First-principles data

[r2SCAN meta-GGA] an extra Zn atom in amorphous MgSiO3, charge +2, mean over cells' lowest sites (remark: a learned potential made the glass): net Bader charge of Zn = 1.36 e, total spin moment of the cell = 0.0 Bohr magnetons
[r2SCAN meta-GGA] OsAl (Pm-3m, no. 221), Zn diffusion by exchange with a vacancy, substitutional on the Os site, paired with V_Os: q_Bader(Zn) at the transition state = -0.29 e, Zn magnetic moment at the saddle point = 0 Bohr magnetons, relaxation volume at the saddle point = 4.0 Å3, minimum Zn-Al distance at the transition state = 2.65 Å, minimum Zn-Os distance at the transition state = 2.90 Å
[r2SCAN on r2SCAN+rVV10 geometries] hydroxylated wz-ZnO(0001) (5.6 μ-OH nm⁻²), surface Zn atom (bonded to 3 O, and to O of the adsorbate; 1.5 Å below the adsorbate-free surface's top heavy atom) beside the adsorbed product of the step O-ZnMe* + H2O → O-Zn(OH)* + CH4 (earlier: ZnMe2 binds at O-H and loses Me as CH4), adsorbed at an areal density of 0.92/nm² (remark: the slab has an unscreened polarization field; the product may have lower forms): net Bader charge of the zinc atom in the ground state = 1.26 e, Zn Bader charge (core-hole state, incl. hole charge) = 1.86 e
[r2SCAN meta-GGA] IrSi (Pnma), Zn on Ir's site: Zn Bader charge = 0.47 e, Zn site moment, m(Zn) = 0 Bohr magnetons, Ω_rel = 2.4 Å3, minimum Zn-Si distance = 2.47 Å, minimum Zn-Ir distance = 2.68 Å
[r2SCAN meta-GGA] sphalerite ZnSe, N replacing Se (NSe), q = -1: 4-atom average of the Zn net atomic charge (Bader) at 2.0 Å from the defect center = 0.92 e, 11-atom average of the Se net atomic charge (Bader) at 3.9 Å from the defect center = -0.82 e